Computed values

| crystal | case | theory | Bader charge on the reacting W atom in the transition state [e] | Bader charge on the reacting Hf atom in the transition state [e] | Bader charge on the reacting N atom in the transition state [e] |
|---|---|---|---|---|---|
| clean (110) facet of W | reaction Hf(NMe2)4 → Hf(NMe2)3* + NMe2* (Hf(NMe2)4 = tetrakis(dimethylamido)hafnium) at a full inhibitor layer of 1,3-dimethylimidazol-2-ylidene (bound by IMe → C5H7N2* + ½ H2; 3.4 per nm²), slab cell with a surface area of 1.48 nm² | r2SCAN+rVV10 | 0.26 | 2.34 | -1.16 |